Calculations on LuMn2C2 (space group No. 70) with PBEsol yield a mean density of states in a window of roughly ±0.4 eV centred on EF of 0.719 states/eV per atom and a highest phonon frequency at q = 0 for the cell used in the calculation of 827.2 cm⁻¹.

Calculations on the neutral point defect V_Te (site 2 of 4) in Ba2GeTe5 (space group No. 8) (32-atom simulation cell) with PBEsol yield a mean density of states in a window of roughly ±0.4 eV centred on EF of 0.145 states/eV per atom.

Calculations on the (010) surface of ScAlO3 (space group P21/m) (9.7 Å film) with PBEsol yield an ionization energy of 5.5 eV.

With HSE06, we obtain for the neutral point defect Pt_Ga (site 2 of 3) in Ba2Pt3PdGa4 (space group No. 21) (relative to the pure elements, supercell of 30 atoms) (remark: doubtful: it includes the strain energy of another functional's geometry) a ΔEf of 0.5 eV.

Calculations on the (0001) facet of Rh2Pd (space group No. 164) (19.8 Å slab) with HSE06 yield a mean density of states in a window of roughly ±0.2 eV centred on EF of 1.055 states/eV per atom.

Calculations on the neutral point defect He_i in Mn3Ir4Ga (space group No. 47) (relative to the pure elements, supercell of 32 atoms) with PBEsol (remark: doubtful) yield a ΔEf of 4.9 eV.

Calculations on La4Y2PSb5 (space group No. 2) with PET-OMat-S (machine-learned potential) yield a bulk modulus of 55 GPa.

With r2SCAN, we obtain for RhPt2CuNi4 (space group No. 139) a formation energy from the elements of -0.1 eV/atom.

Calculations on the point defect Se_Te (6-fold site) in BaAgBiTe3 (space group No. 11) (16.7% Se doping) with HSE06 yield a theoretical largest eigenvalue gap in the neighborhood of the Fermi level of 1.559 eV and a theoretical energy gap between occupied and unoccupied states of 1.559 eV.

Calculations on In2Ga2S3Se (space group No. 8) with PET-MAD-S 1.6+D3(BJ) (machine-learned potential) yield a formation energy from the elements of -0.8 eV/atom.

With MACE-MPA-0 (machine-learned potential), we obtain for CaSn3GeO9 (space group No. 5) a formation energy from the elements of -1.9 eV/atom.

With N12, we obtain for the neutral point defect N_i in Fe4CoPd2Ni (space group No. 123) (32-atom simulation cell) a mean density of states in a window of roughly ±0.4 eV centred on EF of 0.948 states/eV per atom, a spin polarization near the Fermi level of -55.09 %, a net magnetic moment of the simulation cell (spin only) of 52.92 Bohr magnetons and a highest spin moment of any atom of 2.721 Bohr magnetons.